Calculations on the reaction Rh(hfac)(CO)* → Rh(hfac)* + CO* on Rh(100) (hfac: hexafluoroacetylacetonate) with RPBE//rev-vdW-DF2 (remark: this method puts whole depositions too far uphill; a bond is so stretched that an adsorbate may be little more than its pieces) yield an energy change of the surface reaction, each species adsorbed on its own of 0.26 eV.